Simulation summary

Formula; Space group; Case; Functional; Remark; Result
Zr8Se3S; Imm2, #44; -; r2SCAN; -; volume per atom 21.6 A^3/atom
MgZnCd2Te4; Cm, #8; -; HSE06; -; "Γ-point frequency of the computational cell's topmost phonon branch 257.5 cm^-1; ΔE_mix vs. Cm MgCdTe2 and Cm ZnCdTe2 4.072 meV per atom"
AlIn3N2PAs; P1, #1; -2% uniaxial deformation along [001]; HSE06; -; "theoretical direct gap Eg,dir 1.042 eV; strain energy Es 2.976 meV per atom; stress along the uniaxial loading direction (positive for tension) -2.476 GPa"
Pb5Se4Te; R-3m, #166; at 8 GPa; PBEsol; -; volume per atom 26.0 A^3/atom
InSbS3; Cmc21, #36; +2.4% uniaxial deformation along [010]; r2SCAN+D3(BJ); -; theoretical direct gap Eg,dir 1.441 eV
Ga2AlN3; P63mc, #186; -; r2SCAN; without LO-TO splitting; ω_max(Γ) 826 cm^-1
L12 TiPd3; Pm-3m, #221; (001) biaxial strain, ε∥ = +2%, ε⊥ = 0; PBEsol; without LO-TO splitting; ω_max(Γ) 203 cm^-1
Y2Sc2AlN5; R3m, #160; +1% uniaxial deformation along [1-100]; PET-OMAD-S+D3(BJ) (machine-learned potential); -; minimum optical phonon frequency ω_min at the Γ point (imaginary modes negative) 107.1 cm^-1
Ga4AlP3As2; R3m, #160; biaxially strained by +3% in the (10-10) plane; PBEsol; -; theoretical direct gap Eg,dir 0.698 eV
TiVGe4; F222, #22; -; LDA; -; volume per atom 14.5 A^3/atom
TiRu2IrAl2; Cmmm, #65; -; PET-OMat-S (machine-learned potential); -; E_form -0.85 eV per atom
Hf2TaWC4; Cmmm, #65; -; PBEsol; -; "mean density of states in a window of roughly ±0.2 eV centred on EF 0.296 states/eV per atom; VRH shear modulus G 217.3 GPa; Young's modulus E in the Hill approximation 527.5 GPa; Poisson's ratio νH in the Hill approximation 0.214; longitudinal wave velocity of the polycrystalline aggregate 6.488 km/s; S-wave velocity of the polycrystalline material 3.915 km/s"
HfZrPd2Cu2Al2; P-4m2, #115; -; HSE12s; -; theoretical bandgap 0.00 eV
HfSn2; Cmcm, #63; biaxially strained by -1.5% in the (001) plane; r2SCAN; -; minimum optical phonon frequency ω_min at the Γ point (imaginary modes negative) 61.54 cm^-1
HfFeNiSi2; I-4m2; -1.6% uniaxial strain along [001]; r2SCAN; -; "mean density of states in a window of roughly ±0.2 eV centred on EF 0.513 states/eV per atom; strain energy Es 3.174 meV per atom; stress along the uniaxial loading direction (positive for tension) -4.465 GPa"
TiV2MoO6; R3, #146; (11-20) biaxial strain, ε∥ = +2.4%, ε⊥ = 0; r2SCAN; doubtful; "largest atomic spin magnetic moment 1.809 μB; average in-plane normal stress (+ tensile, − compressive) 10.63 GPa"
Cr2ZnB; P63/mmc, #194; -; PBEsol; -; "mean density of states in a window of roughly ±0.2 eV centred on EF 0.942 states/eV per atom; VRH shear modulus G 103.5 GPa; Young's modulus E in the Hill approximation 258.8 GPa; elastic constant C11 302.1 GPa; elastic constant C12 72.30 GPa; elastic constant C13 133.3 GPa"
Ti6Al2O; Fm-3m, #225; using the Ti6Ga2O cell parameters; MS1; -; theoretical bandgap 0.00 eV
Au3AgCu2; P4/mmm, #123; -; PBEsol; -; ρ × λ parallel to the c axis 10.14 10⁻¹⁶ Ω m²
ErInCu4; F-43m; -; mBEEF; -; theoretical bandgap 0.00 eV
Fe2CoPd3; P2/m, #10; -; WC; -; "mean density of states in a window of roughly ±0.2 eV centred on EF 0.956 states/eV per atom; spin polarization near the Fermi level -69.79 %; largest atomic spin magnetic moment 3.028 μB"
Ta2MoSe4Te2; P3m1, #156; -1.2% uniaxial deformation along [11-20]; HSE06; -; mean density of states in a window of roughly ±0.2 eV centred on EF 0.554 states/eV per atom
Hf2Ti2CN3; Pmmm, #47; -; r2SCAN; -; volume per atom 10.8 A^3/atom
diamond-cubic Ge; Fd-3m; at 1 GPa; GFN1-xTB (tight binding); -; mean density of states in a window of roughly ±0.2 eV centred on EF 0.026 states/eV per atom